First-principles data

| Crystal | Case | Theory | Remark | Initial-state Ga 1s binding-energy shift (relative to its element's mean in the defect-free film) [eV] | Initial-state Ga 1s binding-energy shift (relative to the same atom without the defect) [eV] |
|---|---|---|---|---|---|
| amorphous mixed oxide of indium, gallium and zinc in the atomic proportions 4:2:3 | Ga atom (bonded to 4 O; 3.54 Å from the defect) at an O vacancy holding one H (charge -1; as H on metal; the missing O was bonded to 2 In and 2 Zn; nearest metals In at 1.7 Å, In at 2.1 Å, Zn at 2.3 Å, Zn at 2.3 Å and In at 3.2 Å) | r²SCAN | not checked against measurements; a learned potential made the glass; metals trap two of the electrons, and in HSE06 such forms are almost never as stable as charge +1; without the cell's charged background, about 0.2 eV higher per unit of positive charge; with the core hole its sign may differ | 0.11 | 0.05 |
| amorphous indium gallium oxide with an atomic In:Ga ratio of 1:1 | Ga atom (bonded to 4 O; 3.89 Å from the defect) at interstitial H (charge -1; as H on metal; nearest metals In at 1.8 Å, In at 2.1 Å, In at 3.1 Å, Ga at 3.3 Å and Ga at 3.3 Å) | r²SCAN | not checked against measurements; a learned potential made the glass; usually not the lowest form at this charge; includes a lasting rearrangement of the glass; without the cell's charged background, about 0.2 eV higher per unit of positive charge; with the core hole its sign may differ | 0.13 | 0.04 |
| Ga₂O₃ with an amorphous structure | Ga atom (bonded to 5 O; 3.07 Å from the defect) at an O vacancy (charge +2; the missing O was bonded to 3 Ga; nearest metals Ga at 2.4 Å, Ga at 2.5 Å, Ga at 2.7 Å, Ga at 3.1 Å and Ga at 3.7 Å) | r²SCAN | not checked against measurements; a learned potential made the glass; includes a lasting rearrangement of the glass; without the cell's charged background, about 0.2 eV higher per unit of positive charge; with the core hole its sign may differ | 0.33 | 0.35 |
| amorphous In-Ga-Zn oxide (In:Ga:Zn = 1:3:2) | Ga atom (bonded to 6 O; 3.89 Å from the defect) at interstitial H (charge +1; as a hydroxyl; nearest metals Zn at 2.3 Å, In at 2.6 Å, Ga at 2.8 Å, Zn at 2.9 Å and Ga at 2.9 Å) | r²SCAN | not checked against measurements; a learned potential made the glass; includes a lasting rearrangement of the glass; without the cell's charged background, about 0.2 eV higher per unit of positive charge; with the core hole its sign may differ | -0.48 | -0.04 |
| amorphous gallium zinc oxide with an atomic Ga:Zn ratio of 2:1 | Ga atom (bonded to 4 O; 3.10 Å from the defect) at an O vacancy holding two H (charge +2; as one H on metal and a hydroxyl; the missing O was bonded to 2 Ga and 1 Zn; nearest metals Ga at 1.7 Å, Zn at 2.0 Å, Ga at 2.5 Å, Zn at 2.9 Å and Ga at 3.1 Å) | r²SCAN | not checked against measurements; a learned potential made the glass; includes a lasting rearrangement of the glass; without the cell's charged background, about 0.2 eV higher per unit of positive charge; with the core hole its sign may differ | -0.25 | -0.05 |
| amorphous Ga-Zn oxide (Ga:Zn = 5:1) | Ga atom (bonded to 4 O; 2.78 Å from the defect) at an O vacancy (charge +2; the missing O was bonded to 3 Ga; nearest metals Ga at 1.9 Å, Ga at 2.8 Å, Ga at 2.9 Å, Ga at 3.1 Å and Ga at 3.6 Å) | r²SCAN | not checked against measurements; a learned potential made the glass; includes a lasting rearrangement of the glass; without the cell's charged background, about 0.2 eV higher per unit of positive charge; with the core hole its sign may differ | 0.54 | 0.49 |
| amorphous gallium zinc oxide with an atomic Ga:Zn ratio of 1:2 | Ga atom (bonded to 4 O; 2.64 Å from the defect) at interstitial H (charge +1; as a hydroxyl; nearest metals Zn at 2.4 Å, Zn at 2.5 Å, Ga at 2.6 Å, Zn at 2.7 Å and Ga at 3.4 Å) | r²SCAN | not checked against measurements; a learned potential made the glass; includes a lasting rearrangement of the glass; without the cell's charged background, about 0.2 eV higher per unit of positive charge; with the core hole its sign may differ | 0.12 | 0.12 |
| amorphous indium gallium oxide with an atomic In:Ga ratio of 1:5 | Ga atom (bonded to 4 O; 3.90 Å from the defect) at interstitial H (charge -1; as a hydroxyl; nearest metals Ga at 2.6 Å, Ga at 2.6 Å, Ga at 2.7 Å, Ga at 2.8 Å and Ga at 3.0 Å) | r²SCAN | not checked against measurements; a learned potential made the glass; metals trap two of the electrons, and in HSE06 such forms are almost never as stable as charge +1; includes a lasting rearrangement of the glass; without the cell's charged background, about 0.2 eV higher per unit of positive charge; with the core hole its sign may differ | 0.17 | 0.03 |
| amorphous mixed oxide of indium, gallium and zinc in the atomic proportions 3:2:1 | Ga atom (bonded to 4 O; 3.77 Å from the defect) at an O vacancy holding one H (charge +1; as H on metal; the missing O was bonded to 2 In and 1 Ga; nearest metals Ga at 1.8 Å, In at 2.2 Å, In at 2.3 Å, In at 3.6 Å and Ga at 3.7 Å) | r²SCAN | not checked against measurements; a learned potential made the glass; without the cell's charged background, about 0.2 eV higher per unit of positive charge; with the core hole its sign may differ | -0.36 | 0.10 |
| amorphous mixed oxide of indium, gallium and zinc in the atomic proportions 3:1:2 | Ga atom (bonded to 4 O; 3.94 Å from the defect) at an O vacancy holding one H (charge -1; as H on metal; the missing O was bonded to 3 In; nearest metals In at 1.9 Å, In at 2.2 Å, In at 2.2 Å, Zn at 3.5 Å and Zn at 3.5 Å) | r²SCAN | not checked against measurements; a learned potential made the glass; it may ionize in a larger cell; metals trap two of the electrons, and in HSE06 such forms are almost never as stable as charge +1; includes a lasting rearrangement of the glass; without the cell's charged background, about 0.2 eV higher per unit of positive charge; with the core hole its sign may differ | 0.46 | 0.05 |
| amorphous In-Ga-Zn oxide (In:Ga:Zn = 2:3:1) | Ga atom (neighbours O at 1.85, 1.87, 2.11 and 2.16 Å; H at 1.60 Å; nearest metal Ga at 3.30 Å; 1.6 Å from the defect) at an O vacancy holding one H (charge +1; as H on metal; the missing O was bonded to 2 In and 2 Ga; nearest metals Ga at 1.9 Å, Ga at 2.4 Å, In at 2.4 Å, In at 2.8 Å and In at 3.4 Å) | r²SCAN | not checked against measurements; a learned potential made the glass; without the cell's charged background, about 0.2 eV higher per unit of positive charge; with the core hole its sign may differ | 0.34 | 0.08 |
| amorphous indium gallium oxide with an atomic In:Ga ratio of 1:2 | Ga atom (bonded to 4 O; 3.11 Å from the defect) at interstitial H (charge +1; as a hydroxyl; nearest metals Ga at 2.4 Å, In at 2.6 Å, In at 2.7 Å, In at 2.9 Å and Ga at 3.1 Å) | r²SCAN | not checked against measurements; a learned potential made the glass; without the cell's charged background, about 0.2 eV higher per unit of positive charge; with the core hole its sign may differ | -0.21 | -0.03 |